Computed values

Formula  Symmetry  System  Functional  Result  experiment
Al1 B1 N1 P1  P-6m2  -  r2SCAN+D3(BJ)  unit-cell edge length a 3.150 Å; lattice constant c 7.263 Å; theoretical density 2.202 g/cc; mean nearest-neighbour (NN) spacing 1.819 Å  -
ordered In<sub>0.2</sub>Ga<sub>0.6</sub>Al<sub>0.2</sub>Sb  Imm2  -2.4% biaxial strain in the (001) plane  GGA-PBE  unit-cell edge length a 4.361 Å; unit-cell parameter b 4.363 Å; lattice constant c 32.06 Å; theoretical density 5.225 g/cc; mean nearest-neighbour (NN) spacing 2.692 Å; smallest first-neighbour distance of indium 2.814 Å  -
Mg1 Mn3 Na2 O8  R-3m  -  PBE+U  unit-cell edge length a 6.002 Å; lattice constant c 15.34 Å  -
ordered Ge<sub>1.5</sub>Si<sub>1.5</sub>N<sub>4</sub>  Cc  +2% biaxial strain in the (001) plane  GGA-PBEsol  unit-cell edge length a 8.173 Å; unit-cell parameter b 14.15 Å; lattice constant c 5.710 Å; theoretical density 4.167 g/cc; mean nearest-neighbour (NN) spacing 1.774 Å; smallest first-neighbour distance of nitrogen 1.738 Å  -
Cd3BiNAs2  P-6m2  at 3 GPa  r²SCAN  unit-cell edge length a 4.322 Å; lattice constant c 10.94 Å; theoretical density 6.659 g/cc; mean nearest-neighbour (NN) spacing 2.437 Å; smallest first-neighbour distance of nitrogen 2.387 Å; longest N bond length in the first coordination shell 2.496 Å  -
C1 Ge1 Sn1 Ti1  Pmm2  +1% biaxial strain in the (001) plane  GGA-PBE  unit-cell edge length a 3.493 Å; unit-cell parameter b 3.523 Å; lattice constant c 6.470 Å; theoretical density 5.240 g/cc; mean nearest-neighbour (NN) spacing 2.228 Å; smallest first-neighbour distance of carbon 2.027 Å  -
ordered WSe<sub>0.5</sub>Te<sub>1.5</sub>  -  two-dimensional structure, +3% uniaxial strain in its plane, at right angles to a shortest lattice vector  GGA-PBE  unit-cell edge length a 3.473 Å; unit-cell parameter b 6.219 Å; mean nearest-neighbour (NN) spacing 2.651 Å; vertical height h between the lowest and highest atoms 3.669 Å; smallest first-neighbour distance of selenium 2.566 Å; longest Se bond length in the first coordination shell 2.573 Å  -
ordered Mg<sub>0.5</sub>Zn<sub>0.5</sub>SiN<sub>2</sub>  Pc  -1.2% uniaxial strain along [010]  GGA-PBEsol  unit-cell edge length a 5.028 Å; unit-cell parameter b 5.201 Å; lattice constant c 8.123 Å; theoretical density 4.013 g/cc; mean nearest-neighbour (NN) spacing 1.822 Å; smallest first-neighbour distance of nitrogen 1.741 Å  -
Sc3HfIr8  R3m  -  r²SCAN  unit-cell edge length a 5.202 Å; lattice constant c 25.48 Å; theoretical density 15.44 g/cc; mean nearest-neighbour (NN) spacing 2.740 Å  -
ordered Y<sub>2</sub>Mg<sub>0.5</sub>Zn<sub>0.5</sub>S<sub>4</sub>  F-43m  -0.75% uniaxial strain along [111]  r²SCAN  unit-cell edge length a 11.04 Å; theoretical density 3.464 g/cc; mean nearest-neighbour (NN) spacing 2.518 Å; smallest first-neighbour distance of magnesium 2.465 Å; longest Mg bond length in the first coordination shell 2.472 Å; ⟨ε<sub>⊥</sub>⟩ 0.218 %  -
Ga2 Zr3  P4/mbm  -1.5% biaxial strain in the (001) plane  GGA-PBEsol  unit-cell edge length a 7.157 Å; lattice constant c 3.723 Å; theoretical density 7.193 g/cc; mean nearest-neighbour (NN) spacing 2.666 Å; smallest first-neighbour distance of zirconium 2.751 Å; longest Zr bond length in the first coordination shell 3.228 Å  unstrained Ga2 Zr3 (U3Si2 type, P4/mbm): a = 7.349, c = 3.692 Å
Al1 Ga1 O3  R3m  -  GGA-PBEsol  unit-cell edge length a 3.087 Å; lattice constant c 35.27 Å; theoretical density 4.953 g/cc; mean nearest-neighbour (NN) spacing 1.902 Å; smallest first-neighbour distance of oxygen 1.783 Å; longest O bond length in the first coordination shell 2.059 Å  -
Cd1 Pb1 Te2  R-3m  -  GGA-PBEsol  unit-cell edge length a 4.406 Å; lattice constant c 21.47 Å; theoretical density 7.930 g/cc; mean nearest-neighbour (NN) spacing 3.067 Å  -
Al2 Ga1 P3  Cm  -  GGA-PBE  unit-cell edge length a 20.17 Å; unit-cell parameter b 3.887 Å; lattice constant c 6.386 Å; theoretical density 2.873 g/cc; mean nearest-neighbour (NN) spacing 2.380 Å; conventional unit cell angle β 90.01 °  -
Ba2 O6 Pb1 Sn1  P4/mmm  at 12 GPa  r²SCAN  unit-cell edge length a 4.113 Å; lattice constant c 8.236 Å; theoretical density 8.301 g/cc; mean nearest-neighbour (NN) spacing 2.204 Å; smallest first-neighbour distance of barium 2.884 Å; longest Ba bond length in the first coordination shell 2.936 Å  -
CsLuMn2O6  P-6m2  at 1.5 GPa  GGA-PBE  unit-cell edge length a 5.544 Å; lattice constant c 4.844 Å; theoretical density 6.615 g/cc; mean nearest-neighbour (NN) spacing 2.083 Å; smallest first-neighbour distance of oxygen 1.904 Å; longest O bond length in the first coordination shell 1.920 Å  -